First-principles data

hydrogenated amorphous silicon (a-Si:H) containing 10% hydrogen (H$_{12}$Si$_{108}$ supercell), reaction Si-Si + NH3 → Si-NH2 + H-Si of one molecule with one Si-Si bond, at one 2.48 Å bond picked for a low transition state, with the attacked Si bonded to 1 H and 3 Si, and the leaving Si to 4 Si at angles of 101°, 118° and 126° to the bond; r²SCAN+rVV10 (remark: barely checked against measurements; a learned potential made the glass; other bonds change too; probably about 0.2 eV too low, to judge by coupled cluster on molecules; the highest of 2 saddles; includes the molecule's move from another atom, where it may react more easily); activation energy E$_a$ from the lowest-energy pre-reaction state at the bond: 1.47 eV
Si-N cleavage reaction in silicon nitride wet etching by aqueous HF$_2$⁻ (model cluster Si(NH$_2$)$_2$F-NHSiH$_3$), 2 further explicit waters, etchant at 1 mol/L, associative path; ωB97M-V/SMD//B3LYP-D4 (remark: this method missed its lab check); relative Gibbs energy of the pre-reactive complex (25 °C, separated reactants as zero): 22.2 kJ/mol; activation free energy from the separated reactants to the first transition state (Si–F bond formation) at 25 °C: 46.9 kJ/mol; Gibbs energy change from the separated reactants to the first intermediate (adduct) at 25 °C: 9.3 kJ/mol; ΔG(TS2, 2 H transfers) vs. separated reactants at 25 °C: 10.7 kJ/mol; second-intermediate free energy referenced to the free reactants (adduct, 25 °C): -30.9 kJ/mol; Gibbs free energy of TS3 (Si-F bond formation) relative to the separated reactants at 25 °C: 26.9 kJ/mol
gas-phase dissociation Ti(OiPr)4 → Ti(OiPr)3 + OiPr; B2GP-PLYP-D3(BJ)//ωB97X-D3(BJ) (remark: not checked against measurements); bond dissociation energy D_0: 4.36 eV
F on O's site in amorphous In-Ga oxide (In:Ga = 3:1), charge +1, as a fluoride ion, with F bonded to Ga at 1.96 Å, In at 2.21 Å, Ga at 2.30 Å; r2SCAN (remark: a learned potential made the glass); highest harmonic frequency from a partial Hessian of the defect atoms only: 394 cm^-1; Bader charge q$_{Bader}$ of that F: -0.81 e
Pca2_1 ZrO$_2$ (001) slab in vacuum (2 cation layers), polar axis c, 1×2 cell, with 1 × (O²⁻ added on the positive face and O²⁻ taken off on the negative face) per 53 Å² cell, faces named by its polarization as cut; HSE06 on r²SCAN+rVV10 geometries (remark: not checked against measurements); bulk energy difference ΔE, parent phase minus monoclinic (P21/c) phase: 62.7 meV per cation
diamond cubic Si (Fd$\bar{3}$m, #227), defect pair of Au on a lattice site and N on a lattice site, charge +1, Cs symmetry; HSE06 at r²SCAN's lattice; mean bond length d_N–Si from the defect N to its 3 nearest Si atoms (64-atom host supercell, 1×1×1 k-mesh): 1.856 Å
RhH(PF$_3$)* dissociation into RhH* and PF$_3$* on the Al/Rh-terminated RhAl(110) surface; rev-vdW-DF2 (remark: this method puts whole depositions too far uphill); reaction energy E$_{rxn}$, non-interacting separate adsorbates: 0.29 eV
gaseous Fe(dmbd), name: (2,3-dimethylbutadiene)iron; ωB97M-V//ωB97X-D3(BJ) (remark: spin-contaminated); energy of the optimised cation relative to the vertically ionised molecule: -0.48 eV